{"compound": "NaYOsH₆ (sodium yttrium osmium hydride)", "space_group": "F4̄3m", "system": "at 8 GPa", "method": "r2SCAN meta-GGA", "lowest Γ-point phonon frequency excluding acoustic modes (imaginary reported as negative) [cm-1]": 182.4}